Computed values

Zn5Pt6Zr(010) slab (space group No. 65), 12.0 Å thick; r²SCAN; γ_surf: 1.8 J/m2
AuO(110) slab (space group No. 14), 7.8 Å thick; r2SCAN+D3(BJ); γ_surf: 1.4 J/m2
Sn2Pb3STe4(11-20) slab (space group No. 160), 4.4 Å thick; vdW-DF2 (remark: doubtful: it includes the strain energy of another functional's geometry); γ_surf: 0.2 J/m2
Mo2W2Nb3(10-11) slab (space group No. 166), 11.5 Å thick; r²SCAN; γ_surf: 3.4 J/m2